When TiMnInC in P63mc, hexagonal is calculated with MVS, the density of states N(E) averaged over approximately EF ± 0.2 eV is 0.356 states/eV per atom, the spin polarization around the Fermi energy is -10.95 % and the maximum atom-resolved spin moment is 3.530 Bohr magnetons. When MnCo7 in Fm-3m (-0.5% biaxial strain in the (110) plane) is calculated with r²SCAN, the density of states N(E) averaged over approximately EF ± 0.2 eV is 0.580 states/eV per atom, the spin polarization around the Fermi energy is -51.83 % and the maximum atom-resolved spin moment is 3.202 Bohr magnetons. We ran GGA-PBEsol on TiTa2Al2 in P4/mbm, tetragonal and found that its density of states N(E) averaged over approximately EF ± 0.2 eV is 0.669 states/eV per atom, its GH is 104.2 GPa, its modulus of elasticity (Hill average) is 257.2 GPa, its second-order elastic constant C11 is 285.1 GPa, its second-order elastic constant C12 is 72.25 GPa and its second-order elastic constant C13 is 125.7 GPa. We ran PBEsol+D3(BJ) on ψ-Au3In2 (+1.6% (10-10) biaxial strain) and found that its density of states N(E) averaged over approximately EF ± 0.2 eV is 0.288 states/eV per atom. We ran r²SCAN on Ba2RuPbS6 in P4/mmm, tetragonal (pressurized to 2 GPa) and found that its density of states N(E) averaged over approximately EF ± 0.2 eV is 0.374 states/eV per atom and its maximum atom-resolved spin moment is 1.988 Bohr magnetons. We ran GGA-PBEsol on Al3As2Sb in Immm, orthorhombic and found that its density of states N(E) averaged over approximately EF ± 0.2 eV is 0.332 states/eV per atom, its GH is 35.80 GPa, its modulus of elasticity (Hill average) is 93.38 GPa, its Poisson's ratio (Voigt–Reuss–Hill average) is 0.304, its polycrystalline P-wave velocity is 5.071 km/s and its transverse sound velocity vt of the polycrystalline aggregate is 2.691 km/s. When Sc3NiGa3Ge2 in P-62m is calculated with HSE, the density of states N(E) averaged over approximately EF ± 0.2 eV is 0.394 states/eV per atom. When CuZr in R-3m, rhombohedral is calculated with GGA-PBEsol, the density of states N(E) averaged over approximately EF ± 0.2 eV is 1.042 states/eV per atom, the average band velocity magnitude at EF is 3.989 10⁵ m/s and the relative energy E_rel (reference: Cm structure) is 325.6 meV/atom. When MgSnSe2 in P-6m2, hexagonal is calculated with WC, the density of states N(E) averaged over approximately EF ± 0.2 eV is 0.049 states/eV per atom. We ran optB88-vdW on Zr2Ti2Hg in Cmmm, orthorhombic and found that its density of states N(E) averaged over approximately EF ± 0.2 eV is 1.214 states/eV per atom. We ran AM05 on NiCo4Ge2 in R-3m and found that its density of states N(E) averaged over approximately EF ± 0.2 eV is 1.092 states/eV per atom, its spin polarization around the Fermi energy is -32.91 % and its maximum atom-resolved spin moment is 0.557 Bohr magnetons. We ran TM on In2GaTe2S in P4mm, tetragonal and found that its density of states N(E) averaged over approximately EF ± 0.2 eV is 0.375 states/eV per atom.